Simulation summary

HSE06 ΔSCF on r²SCAN geometries gives an In atom (neighbours O at 2.16, 2.20, 2.21, 2.28 and 2.47 Å; H at 1.73 Å; nearest metal Zn at 2.81 Å; 1.73 Å from the defect) at an O vacancy holding two H (charge 0; as two H on metals; the missing O was bonded to 1 In, 1 Ga and 2 Zn; nearest metals Ga at 1.9 Å, Zn at 2.1 Å, Zn at 3.1 Å, In at 3.3 Å and In at 3.4 Å) in amorphous phase of InGaZnO4 (270 K/ps quench) (remark: not checked against measurements; a learned potential made the glass; includes a lasting rearrangement of the glass) a ΔEB(In 3d) with respect to the pristine-film In average of -0.20 eV.
ωB97M-V//ωB97X-D3(BJ) predicts that gaseous IrCp(CO) (name: carbonyl(cyclopentadienyl)iridium) (remark: the singlet is spin-contaminated, so the true gap may differ much; a ground state's spin is unsure) has an Eel(S = 0) − Eel(S = 1) of 0.09 eV.
ωB97M-V/SMD//B3LYP-D4 gives B–O bond breaking by OH⁻(aq) in the B(OH)F-OSi(OH)3 cluster model of borosilicate glass (3 further explicit waters, etchant at 1 mol/L, associative path) (remark: this method missed its lab check) a Δ‡G at 25 °C (greatest increase from the reactants or any preceding local minimum) of 63.9 kJ mol⁻¹ and a log10 of the per-bond transition state theory rate in s⁻¹ at 25 °C in 1 M etchant of 1.6.
PW6B95-D3(BJ)//ωB97X-D3(BJ) gives the gas-phase ligand exchange Rh(acac)(cod) + Zn(C2H5)2 → Rh(C2H5)(cod) + Zn(C2H5)(acac) (acac: acetylacetonate, cod: 1,5-cyclooctadiene) (remark: not checked against measurements; the saddle lies below the separated products; part of the path wasn't followed, so the barrier may be higher) a relative enthalpy ΔH of the singlet TS at 298 K (separated reactants as zero) of 12.6 kJ mol⁻¹.
r²SCAN molecular dynamics gives one impact of a neutral 8 eV He atom on clean W(100) (incident along the normal, on a line that passes 1.18 Å from W at the top and 1.37 Å from W 1.5 Å below the top, slab at 0 K, depths below the host's highest atom, negative above it) (remark: one trajectory, not a mean) a potential energy change at 23.8 fs of 5.51 eV, a potential energy change at 25.9 fs of 6.56 eV, a potential energy change at 37.1 fs of 3.65 eV, a potential energy change at 45.8 fs of 1.18 eV, a potential energy change at 53.2 fs of 0.52 eV and a potential energy change at 60.3 fs of 0.55 eV.
B2GP-PLYP-D3(BJ)//ωB97X-D3(BJ) gives the gas-phase dissociative ionization e⁻ + RhHCl2 → RhHCl + Cl⁺ + 2 e⁻ (remark: not checked against measurements; a ground state's spin is unsure) a minimum energy thermochemically required for the reaction at 0 K of 15.74 eV.
RPBE on r²SCAN+rVV10 geometries gives one ruthenium atom on an unsupported, defect-free monolayer of InSe (remark: the same calculation in r2SCAN+rVV10 missed its lab check) a binding energy at the most stable site, relative to the free atom (positive = bound) of 3.87 eV.
r²SCAN+rVV10 gives the reaction O-[C6H15Si]* + Hf(NMe2)4 → O-Hf(NMe2)3* + [C6H15Si]NMe2 (Hf(NMe2)4 = tetrakis(dimethylamido)hafnium) at a full inhibitor layer of butyl(dimethylamino)dimethylsilane (bound by SiMe2(nBu)(NMe2) + H* → SiC6H15* + C2H7N; 2.1 per nm²), less one molecule per cell, on amorphous SiO2 with 4.1 OH per 100 Å² of surface (1.45 nm² cell) (remark: not checked against measurements; one patch of a glass that a learned potential made; the slab has a lower form) a final-state energy with products adsorbed, relative to reactants at infinite separation of -0.65 eV and an energy of the separated products relative to the separated reactants of -0.09 eV.
LDA on r²SCAN+rVV10 geometries predicts that Y on the Hf sublattice paired with a missing O atom at the 180° ferroelectric domain wall on (100) in polar orthorhombic (Pca2₁) Hf0.5Zr0.5O2 (with the tetragonal pattern reversed and the polar layers in register, cations ordered in planes that alternate along c, charge +1, defect at (0, 0, 0) and (0.25, -0.25, -0.25) of the non-polar parent's cell, 3-fold O site, one defect per 51 Å² of wall, wall moving with oxygen crossing the cation plane) (remark: not checked against measurements) has an Eb of the pristine domain wall (same wall area) of 0.138 eV.
rev-vdW-DF2 predicts that an ordered monolayer of the phosphonic acid C6H7O3P (R-PO(OH)2 → RPO3* + H2, R = phenyl) on clean Co(0001) (4.76 molecules per nm², 2 per cell) (remark: not checked against measurements; uncertain by about 0.2 μB) has an adsorption-induced change in the spin magnetic moment of the ferromagnetic slab of 0.5 μB per molecule.
ωB97X-D3(BJ) predicts that gaseous GaCl(OMe) (name: chloro(methoxo)gallium) has an interatomic distance d(Ga-Cl) of 2.158 Å, an interatomic distance d(Ga-O) of 1.789 Å and a bond angle ∠(Cl–Ga–O) of 114 °.
HSE06 on r²SCAN geometries predicts that an In atom (bonded to 5 O and 1 H; to 5 O without the defect; 2.08 Å from the defect) at an O vacancy holding one H (charge +1; as H on metal; the missing O was bonded to 4 In; nearest metals In at 2.1 Å, In at 2.2 Å, In at 2.2 Å, In at 2.4 Å and Zn at 3.5 Å) in amorphous ternary oxide containing indium and zinc in a mole ratio of 1 to 1 (remark: such values missed their lab check, which had only other elements; a learned potential made the glass) has a ¹¹⁵In quadrupole coupling C_Q (eQV_zz/h) of -291 MHz.
HSE gives the point defect Li_Ga in wurtzite GaN (P6_3mc) (charge -1, spin 1/2, about C3v symmetry, nucleus: N with 4 Ga at 1.95 to 1.96 Å, 2.98 Å from the atom with the most spin, mean of 3 alike) a ¹⁴N isotropic hyperfine coupling constant of 4.11 MHz, a dipolar hyperfine coupling T of ¹⁴N (A∥ = A_iso + 2T) of 2.46 MHz, a ¹⁴N quadrupole coupling constant e²qQ/h of 0.20 MHz, a nuclear quadrupole coupling asymmetry η of 0.34, a N↑ − N↓ in the atom's Voronoi cell of 0.043 electrons and a s-projected spin magnetization within the atom's PAW sphere of 0.002 electrons.
r²SCAN predicts that CsCl-structured RuAl(110) on both sides of 7.9 O atoms per square nanometre (listed from the bottom up, close-packed rows parallel) (remark: an idealized interface) has a net charge per unit area of the O from Bader analysis of -13.6 e/nm².
LAK on r²SCAN geometries gives an In atom (neighbours O at 2.10, 2.11, 2.12, 2.14 and 2.15 Å; nearest metal Ga at 2.93 Å; 4.26 Å from the defect) at an O vacancy holding two H (charge +1; as two H on metals; the missing O was bonded to 1 In and 2 Ga; nearest metals Ga at 1.8 Å, In at 2.4 Å, In at 3.1 Å, Ga at 3.3 Å and Ga at 3.4 Å) in amorphous In-Ga oxide (In:Ga = 1:2) (remark: a learned potential made the glass; the isotropic part lacks core polarization; this form is never the stable one in HSE06) an isotropic hyperfine constant A_iso of ¹¹⁵In of 18.4 MHz, a ¹¹⁵In HFCC (smallest-magnitude principal component) of 16.7 MHz, a ¹¹⁵In hyperfine interaction along the principal axis of second-strongest coupling of 16.9 MHz and a largest-magnitude eigenvalue of the In-115 hyperfine matrix of 21.6 MHz.
r²SCAN+rVV10 gives magnesium-doped ZrO2 in the polar Pca2_1 phase, Mg on 3.12% of cation sites with compensating V_O on 1.56% of O sites ((001) film at -1% biaxial strain, one quasi-random Zr31MgO63 cell, uniform polarization reversal through the tetragonal structure) an average relative displacement of anions and cations on polarization reversal of 0.555 Å and a path-averaged Z* per anion of -2.01 e.
r²SCAN with HSE06 band edges gives the point defect Cr_Hf in HfZrO4 (P2_1) (an ordered alloy, in the growth that favours it most, with chemical potentials relative to the elements of -4.49 eV for Cr and -9.21 eV for Hf) (remark: not converged with the cell's size; not checked against measurements) a defect formation energy at the valence band maximum (q = -4) of 19.33 eV.
HSE06+rVV10 on r²SCAN+rVV10 geometries gives one Mo atom on free-standing monolayer 1H-MoSe2 with a vacancy of one Mo and three of its Se neighbours (cut from the upper face) (remark: not checked against measurements; a lower path may be missing; leaving the opening costs more) a penetration barrier from above, relative to the landing site of 1.22 eV and an Ea for penetration of the sheet from below, from the landing site of 0.99 eV.
r²SCAN+rVV10 predicts that Hf(OiPr)4 adsorbed on bare β-Mo2N(001) (coverage 0.69 per nm², intact) (remark: the surface is metastable, as it has a lower form) has a Bader net charge on the adsorbed molecule or its fragments of -0.81 e and a Δφ upon adsorption of -1.37 eV.
HSE06-D3(BJ)//r²SCAN+rVV10 gives the ligand transfer F* + HBr → Br* + HF, which hands Br to a top Zn atom (originally bonded to 4 F and 1 O) on fluorinated wurtzite ZnO(10-10), with 11.9 F per nm² (1.34 nm² cell) (remark: r2SCAN+rVV10 missed its lab check on barriers; a higher saddle may lie on the way; the saddle covers only a later part of the step; the saddle covers only part of the step; the surface is metastable, as it has a lower form) an activation energy of the reverse reaction, measured from the adsorbed products of 0.73 eV.
PBEsol + Landauer transport predicts that the fcc Ir(111) / one sheet of 2H-MoS2 / fcc Ir(111) junction (listed from the bottom up, matched at 4:3:4 surface cells, strained by up to 0.7%, each crystal's close-packed rows turned from the last one's by 30° then 30°, the two leads aligned, taking the sheet's zigzag rows) (remark: the same calculation in r2SCAN missed its lab check on sharp joins of pure metals; an idealized interface) has a RA product of 1.80 fΩ m², a mean electron reflectance of 77.2 % and an area-normalized Landauer conductance of 0.4296 ×10¹⁵ S/m².
ωB97M-V//ωB97X-D3(BJ) predicts that the gas-phase dissociation ZnEt⁺ → Zn + C2H5⁺ (remark: not checked against measurements) has a dissociation energy D_0 of 1.43 eV.
rev-vdW-DF2 predicts that NH2* on Ir(111) at an acac precoverage of 1.9 nm⁻² (1.61 nm² cell, acac: acetylacetonate) has a net adsorbate charge (Bader partitioning of the electron density) of -0.21 e, a work function shift upon adsorption of -0.15 eV and a highest harmonic vibrational frequency of the adsorbate of 3423 cm^-1.
ωB97M-V//ωB97X-D3(BJ) gives the gas-phase dissociative electron attachment e⁻ + MgCp(NHMe) → MgCp⁻ + NHMe (remark: not checked against measurements) a minimum energy thermochemically required for the reaction at 0 K of 2.18 eV.